Calculated properties

At the r²SCAN level, CuMoZr2 (Fm-3m) shows an electron-phonon coupling constant λ of 0.388 and a conduction-electron mean free path at 300 K of 5.617 nm.